First-principles data

crystal, case, theory, remark, result
gaseous ClF2, name: chlorine difluoride, r2SCAN-D4//ωB97X-D3(BJ), not checked against measurements, vertical ionization potential 12.22 eV; adiabatic ionization energy 11.08 eV; vertical EA 3.16 eV; adiabatic electron affinity 4.42 eV; VDE (anion) 4.70 eV
gaseous AlH(nBu), name: butylhydridoaluminium, PBE0-D3(BJ)//ωB97X-D3(BJ), not checked against measurements, vertical ionization potential 7.01 eV; vertical EA 0.44 eV; adiabatic electron affinity 0.85 eV; VDE (anion) 1.13 eV
gaseous WOBr, name: bromooxotungsten, r2SCAN-D4//ωB97X-D3(BJ), not checked against measurements, vertical ionization potential 8.96 eV; adiabatic ionization energy 8.34 eV; vertical EA 1.50 eV
gaseous CuCl(NH2), name: amidochlorocopper, r2SCAN-D4//ωB97X-D3(BJ), not checked against measurements; lacks the spin-orbit correction, vertical ionization potential 9.71 eV
gaseous Hf(CF3)(OMe)3, name: trimethoxo(trifluoromethyl)hafnium, PBE0-D3(BJ)//ωB97X-D3(BJ), not checked against measurements, vertical ionization potential 9.68 eV; AIE (cation rearranges) 8.75 eV
gaseous HfCpCl, name: chloro(cyclopentadienyl)hafnium, r2SCAN-D4//ωB97X-D3(BJ), not checked against measurements; a ground state's spin is unsure, vertical ionization potential 6.83 eV; adiabatic ionization energy 6.44 eV; vertical EA 0.67 eV; adiabatic electron affinity 0.69 eV
gaseous TeHF, name: fluorohydridotellurium, ωB97M-V//ωB97X-D3(BJ), not checked against measurements, vertical ionization potential 9.20 eV; adiabatic ionization energy 9.15 eV; vertical EA 0.51 eV; VDE (anion) 2.04 eV
gaseous TiHCl, name: chlorohydridotitanium, r2SCAN-D4//ωB97X-D3(BJ), not checked against measurements, vertical ionization potential 8.02 eV; adiabatic ionization energy 7.73 eV; vertical EA 0.80 eV
gaseous Mo(O2CH)3, name: tris(formato)molybdenum, B2GP-PLYP-D3(BJ)//ωB97X-D3(BJ), not checked against measurements, vertical ionization potential 8.79 eV; adiabatic ionization energy 8.05 eV; vertical EA 0.29 eV; adiabatic electron affinity 1.26 eV; VDE (anion) 3.38 eV
gaseous Mo(CO)(PF3), name: carbonyl(trifluorophosphine)molybdenum, ωB97M-V//ωB97X-D3(BJ), not checked against measurements; a ground state's spin is unsure, vertical ionization potential 7.44 eV; adiabatic ionization energy 6.67 eV; adiabatic electron affinity 1.37 eV
gaseous SnF2(NH2), name: amidodifluorotin, PBE0-D3(BJ)//ωB97X-D3(BJ), not checked against measurements, vertical ionization potential 9.62 eV; vertical EA 2.47 eV; adiabatic electron affinity 3.08 eV; VDE (anion) 3.63 eV
gaseous RhH(chd), "name: (1,3-cyclohexadiene)hydridorhodium", ωB97M-V//ωB97X-D3(BJ), not checked against measurements, vertical ionization potential 7.37 eV; AIE (cation rearranges) 6.40 eV; vertical EA 0.30 eV; adiabatic electron affinity 0.75 eV; VDE (anion) 1.02 eV
gaseous OsO2F, name: fluorodioxoosmium, r2SCAN-D4//ωB97X-D3(BJ), not checked against measurements, vertical ionization potential 10.30 eV; adiabatic ionization energy 10.15 eV; vertical EA 2.04 eV; adiabatic electron affinity 2.29 eV; VDE (anion) 2.57 eV
gaseous Si(NMe2)3(OH), name: tris(dimethylamino)(hydroxy)silane, ωB97M-V//ωB97X-D3(BJ), not checked against measurements, vertical ionization potential 8.01 eV; adiabatic ionization energy 7.33 eV
gaseous Se(CF3), name: (trifluoromethyl)selenium, ωB97M-V//ωB97X-D3(BJ), not checked against measurements, vertical ionization potential 10.19 eV; adiabatic ionization energy 9.96 eV; vertical EA 2.72 eV; adiabatic electron affinity 2.90 eV; VDE (anion) 3.06 eV
gaseous Sn(tBu)(NMe2)2, name: (tert-butyl)bis(dimethylamido)tin, ωB97M-V//ωB97X-D3(BJ), not checked against measurements, vertical ionization potential 6.60 eV; adiabatic ionization energy 5.95 eV; vertical EA 1.38 eV; adiabatic electron affinity 2.05 eV; VDE (anion) 2.38 eV
gaseous AlFBr, name: bromofluoroaluminium, CCSD(T)//ωB97X-D3(BJ), not checked against measurements, vertical ionization potential 8.89 eV; vertical EA 1.87 eV; adiabatic electron affinity 2.31 eV; VDE (anion) 2.79 eV
gaseous BH2(OSiMe3), name: (trimethylsiloxy)borane, CCSD(T)//ωB97X-D3(BJ), not checked against measurements, vertical ionization potential 10.54 eV; adiabatic ionization energy 9.64 eV
gaseous GeMe3(StBu), name: (tert-butanethiolato)trimethylgermane, PBE0-D3(BJ)//ωB97X-D3(BJ), not checked against measurements, vertical ionization potential 8.05 eV; adiabatic ionization energy 7.80 eV
gaseous SiH3(StBu), name: (tert-butanethiolato)silane, CCSD(T)//ωB97X-D3(BJ), not checked against measurements, vertical ionization potential 8.99 eV; adiabatic ionization energy 8.69 eV
gaseous OsO2Cl, name: chlorodioxoosmium, PBE0-D3(BJ)//ωB97X-D3(BJ), not checked against measurements, vertical ionization potential 10.11 eV; adiabatic ionization energy 9.92 eV; vertical EA 2.54 eV; adiabatic electron affinity 2.70 eV; VDE (anion) 2.94 eV
gaseous SiMe2(nBu), name: butyldimethylsilicon, B2GP-PLYP-D3(BJ)//ωB97X-D3(BJ), not checked against measurements, vertical ionization potential 7.00 eV; adiabatic ionization energy 5.74 eV; vertical EA 0.22 eV; VDE (anion) 1.41 eV
gaseous AlMe(Me-amd), "name: (N,N'-dimethylacetamidinato)(methyl)aluminium", B2GP-PLYP-D3(BJ)//ωB97X-D3(BJ), not checked against measurements, vertical ionization potential 5.93 eV; adiabatic ionization energy 4.86 eV; vertical EA -0.02 eV; adiabatic electron affinity 0.30 eV; VDE (anion) 0.66 eV
gaseous La(OMe)2, name: dimethoxolanthanum, B2GP-PLYP-D3(BJ)//ωB97X-D3(BJ), not checked against measurements, vertical ionization potential 4.95 eV; adiabatic ionization energy 4.81 eV; vertical EA 0.61 eV; adiabatic electron affinity 0.62 eV; VDE (anion) 0.67 eV
gaseous Rh(OAc), name: (acetato)rhodium, ωB97M-V//ωB97X-D3(BJ), not checked against measurements, vertical ionization potential 8.58 eV; adiabatic ionization energy 7.90 eV; vertical EA 0.69 eV
gaseous Zn(CF3)2, name: bis(trifluoromethyl)zinc, r2SCAN-D4//ωB97X-D3(BJ), this method's mean absolute error is over its lab check's limit, vertical ionization potential 10.57 eV
gaseous BiBr2, name: bismuth dibromide, B2GP-PLYP-D3(BJ)//ωB97X-D3(BJ), not checked against measurements, vertical ionization potential 8.05 eV; adiabatic ionization energy 8.04 eV; vertical EA 2.01 eV; adiabatic electron affinity 2.46 eV; VDE (anion) 3.41 eV
gaseous BH2(OMe), name: methoxyborane, ωB97M-V//ωB97X-D3(BJ), not checked against measurements, vertical ionization potential 11.33 eV; adiabatic ionization energy 10.29 eV
gaseous HfBr(NMe2)3, name: bromotris(dimethylamido)hafnium, PBE0-D3(BJ)//ωB97X-D3(BJ), not checked against measurements, vertical ionization potential 7.84 eV; adiabatic ionization energy 7.28 eV
gaseous (SiMe2O)3, name: hexamethylcyclotrisiloxane, r2SCAN-D4//ωB97X-D3(BJ), this method's mean absolute error is over its lab check's limit, vertical ionization potential 8.61 eV
gaseous GeH2Br2, name: dibromogermane, r2SCAN-D4//ωB97X-D3(BJ), this method's mean absolute error is over its lab check's limit; an electronic state is unsure, vertical ionization potential 10.13 eV
gaseous Sn(NMe2)3, name: tris(dimethylamido)tin, ωB97M-V//ωB97X-D3(BJ), not checked against measurements, vertical ionization potential 6.82 eV; adiabatic ionization energy 6.28 eV; vertical EA 1.54 eV; adiabatic electron affinity 2.31 eV; VDE (anion) 2.72 eV